alpha-MgAgSb, point defect Au_Ag (9-fold site), 1 out of 8 by r²SCAN => cell parameter a 9.175 Å, c-axis length 12.76 Å, average distance from the dopant site to its 9 nearest neighbors 2.861 Å, lattice volume change on a per-atom basis -0.204 %